First-principles data

When a 2D sheet of Bi1 Ge1 Sb1 Se4 is calculated with r²SCAN (remark: doubtful), the IP is 4.85 eV.